V$_3$Mo$_4$(100) (I4/mmm), slab thickness = 6.1 Å by HSE06 -> DOS within ~0.2 eV of E$_F$ 0.794 states/eV per atom
SrBi$_2$HfS$_6$ (R3) by r2SCAN -> direction-averaged hole mass m$_h$ (harmonic mean) 0.582 m_e